Calculated properties

At the PET-MAD-S 1.6 (machine-learned potential) level, 3C-silicon carbide shows a polycrystalline longitudinal sound velocity of 11.61 km s⁻¹, a polycrystalline shear wave velocity of 7.316 km s⁻¹ and a θD from elastic constants of 1100 K. As measured, it has a longitudinal speed of sound of 11.2 km/s (cubic) and a Debye temperature of 1200 K (3C, 300 K). As measured, SiC (phase not stated) has a transverse speed of sound of 7.2 km/s (ceramic, armour-grade tile, density 3.155 g/cm3, ultrasonic).

At the PBE level, triclinic ordered Sn0.25Si0.25Ge0.5O2 [P-1, No. 2] shows a polycrystalline longitudinal sound velocity of 7.996 km s⁻¹, a polycrystalline shear wave velocity of 4.590 km s⁻¹ and a θD from elastic constants of 705.3 K.